Calculated properties

Pt2Au intermetallic (P-3m1, #164)
functional: r²SCAN
average volume per atom: 16 Å³/atom

LuCuTe2 (P3m1)
functional: HSE
calculated minimum vertical gap between the valence and conduction bands: 2.14 eV
calculated E_gap with SO coupling: 0.96 eV